DFT results

compound  system  theory  result
the transition state of the gas-phase silylation Ru(CH3)Cp(CO)2 + SiH4 → Ru(SiH3)(CH3)(CO)2 + CpH  singlet path  ωB97X-D3(BJ)  modulus of the imaginary frequency ω‡ 736 cm-1; Ru–H bond length (additional bond between the reactants) 1.60 angstrom; Ru-H MBO (additional reactant–reactant bond) 0.60; sum of Hirshfeld charges on the atoms of the first reactant 0.11 e
the transition state of the gas-phase ligand exchange Ti(CH3)Cl3 + BH3 → TiHCl3 + BH2CH3  singlet path  ωB97X-D3(BJ)  modulus of the imaginary frequency ω‡ 100 cm-1; sum of Hirshfeld charges on the atoms of the first reactant 0.04 e
transition state for the gas-phase abstraction reaction SiHCl3 + Cl → SiCl3 + HCl  via the spin-doublet route  ωB97X-D3(BJ)  modulus of the imaginary frequency ω‡ 230 cm-1; sum of Hirshfeld charges on the atoms of the first reactant -0.02 e; total spin population on the atoms of the first reactant 0.04
transition state of the gas-phase abstraction Ru(chd)(CO)3 + NH2 → Ru(cyclo[CH2CHCHCHCHCH])(CO)3 + NH3  doublet path; chd: 1,3-cyclohexadiene  ωB97X-D3(BJ)  modulus of the imaginary frequency ω‡ 1446 cm-1; sum of Hirshfeld charges on the atoms of the first reactant 0.08 e; total spin population on the atoms of the first reactant 0.42
the transition state of the gas-phase reaction HfCpCl3 + cyclo[NHSiH2NHSiH2] → Hf(cyclo[NSiH2NHSiH2])CpCl2 + HCl  singlet path; second reactant: a molecular model of a silazane ring of two Si; surface modeled: silicon nitride  ωB97X-D3(BJ)  modulus of the imaginary frequency ω‡ 649 cm-1; sum of Hirshfeld charges on the atoms of the first reactant -0.03 e
[SiCl(CH3)3···Si(NH2)(OSiH3)3]‡ transition state on the gas-phase pathway to Si(CH3)3(NH2) + SiCl(OSiH3)3  singlet path, step 2 of 2; second reactant: a molecular model of an amino group on oxide; surface modeled: silicon oxynitride  ωB97X-D3(BJ)  modulus of the imaginary frequency ω‡ 95 cm-1; sum of Hirshfeld charges on the atoms of the first reactant -0.01 e
transition state of the gas-phase oxidative addition Rh(acac) + CH4 → RhH(acac)(CH3)  triplet path; acac: acetylacetonate  ωB97X-D3(BJ)  modulus of the imaginary frequency ω‡ 303 cm-1; sum of Hirshfeld charges on the atoms of the first reactant 0.10 e; total spin population on the atoms of the first reactant 1.85
transition state of the gas-phase oxidative addition WCp2 + CH4 → WH(CH3)Cp2  2-step reaction in the singlet state, step 2  ωB97X-D3(BJ)  modulus of the imaginary frequency ω‡ 597 cm-1; sum of Hirshfeld charges on the atoms of the first reactant 0.00 e
gas-phase transition state leading from CH3C(O)OH and cyclic CH2SiH2CH2SiH2 to CH3SiH2CH2SiH2OC(CH3)O  singlet path; second reactant: a molecular model of a carbosilane ring of two Si; surface modeled: a low-k organosilicate  ωB97X-D3(BJ)  modulus of the imaginary frequency ω‡ 1201 cm-1; sum of Hirshfeld charges on the atoms of the first reactant -0.02 e
saddle point for the gas-phase SiH2I2 + HI → SiHI3 + H2 protonolysis reaction  reaction path with spin multiplicity 1  ωB97X-D3(BJ)  modulus of the imaginary frequency ω‡ 752 cm-1; Si–H bond length (additional bond between the reactants) 1.79 angstrom; Si-H MBO (additional reactant–reactant bond) 0.24; sum of Hirshfeld charges on the atoms of the first reactant 0.16 e
transition state of the gas-phase ligand exchange MoF6 + Al(N(CH3)2)3 → Mo(N(CH3)2)F5 + Al(N(CH3)2)2F  2-step reaction in the singlet state, step 1  ωB97X-D3(BJ)  modulus of the imaginary frequency ω‡ 133 cm-1; sum of Hirshfeld charges on the atoms of the first reactant 0.11 e
TS(RuO4 + SiH2Cl2 → RuO3(SiH2ClO)Cl, gas-phase addition)  reaction path with spin multiplicity 1  ωB97X-D3(BJ)  modulus of the imaginary frequency ω‡ 156 cm-1; sum of Hirshfeld charges on the atoms of the first reactant 0.19 e
transition state of the gas-phase protolysis Rh(C2H4)2Cp + HI → Rh(C2H4)2I + CpH  reaction path with spin multiplicity 1  ωB97X-D3(BJ)  modulus of the imaginary frequency ω‡ 340 cm-1; sum of Hirshfeld charges on the atoms of the first reactant 0.51 e
transition state of the gas-phase ligand metathesis of WF6 with Al(C2H5)3 yielding W(C2H5)F5 and Al(C2H5)2F  reaction path with spin multiplicity 1  ωB97X-D3(BJ)  modulus of the imaginary frequency ω‡ 130 cm-1; sum of Hirshfeld charges on the atoms of the first reactant 0.20 e
transition structure for gas-phase silyl-group transfer between InCl3 and Si2H6 to form In(SiH3)Cl2 and SiH3Cl  reaction path with spin multiplicity 1  ωB97X-D3(BJ)  modulus of the imaginary frequency ω‡ 246 cm-1; In–Si bond length (additional bond between the reactants) 2.90 angstrom; In-Si MBO (additional reactant–reactant bond) 0.23; sum of Hirshfeld charges on the atoms of the first reactant -0.18 e
the transition state of the gas-phase reaction Hf(CH3)2Cp2 + HOSiH2OSiH2OH → Hf(OSiH2OSiH2OH)(CH3)Cp2 + CH4  singlet path; path: proton relay through the neighboring OH; second reactant: a molecular model of a pair of neighbouring silanols; surface modeled: silica  ωB97X-D3(BJ)  modulus of the imaginary frequency ω‡ 515 cm-1; C–H bond length (additional bond between the reactants) 1.53 angstrom; C-H MBO (additional reactant–reactant bond) 0.37; sum of Hirshfeld charges on the atoms of the first reactant 0.11 e